When oxygen vacancy (V_O) close to the interface between amorphous Al2O3 and amorphous InGaZn4O7 (a-InGaZn4O7 side, 2.2 Å from interface 1, site with 4 Zn nearest neighbors) is calculated with hybrid DFT (HSE06) (remark: one site in one model; this method missed its lab check), the isotropic Zn-67 hyperfine coupling of the atom with the most spin (charge state +1) is 183.2 MHz.
When oxygen vacancy (V_O) close to the interface between amorphous Al2O3 and amorphous In3GaZn2O8 (d = 6.8 Å from interface 1 into a-In3GaZn2O8, first shell 1 Ga / 1 In / 2 Zn) is calculated with hybrid DFT (HSE06) (remark: one site in one model; this method missed its lab check), the isotropic Zn-67 hyperfine coupling of the atom with the most spin (charge state +1) is 404.6 MHz.